DFT results

Q: What does GGA-PBEsol give for the band of the rock of CH3 bonded to Si (mixed with the antisymmetric Si-C stretch of CH3 bonded to Si; the 2nd highest in wavenumber of 3 such; 2 modes per cell) at the reacting site after the step Hf-O-H* + SiMe3(NMe2) → Hf-O-SiMe3* + HNMe2 (earlier: HfCl4 binds at O-H and loses Cl as HCl, then H2O replaces the grafted group's Cl with OH, releasing HCl (three times)) on α-cristobalite SiO2(101) with 4.9 single silanols per nm² (1.6 nm² cell) (remark: not checked against measurements; another conformer than in r2SCAN+rVV10; a dipole slope is far from the other methods'; the product may have lower forms)?
A: The IR intensity per cell with the field normal to the surface is 18 km/mol.